Calculated properties

1. α-cristobalite SiO2(101) with 4.9 single silanols per nm², C atom (in C6H18HfMgN3O; bonded to 3 H and N; one of 6 alike) of the adsorbed product of the step Mg-O-H* + Hf(NMe2)4 → Mg-O-Hf(NMe2)3* + HNMe2 (earlier: MgCp2 binds at O-H and loses Cp as CpH, then H2O replaces the grafted group's Cp with OH, releasing CpH), coverage 0.61 per nm²: r2SCAN ΔSCF on r2SCAN+rVV10 geometries (remark: its lab check passed, but had no case like this; the product may have lower forms) C 1s binding energy (referenced to the vacuum level of the adsorbate-free surface, calibrated to one measured line) 291.43 eV